Formula & Space group & Method & Average distance between Ba and its 8 nearest neighbours [angstrom] \\
\hline
monoclinic ordered Ba0.5Ca0.5S2 & #13 & HSE06 & 3.180 \\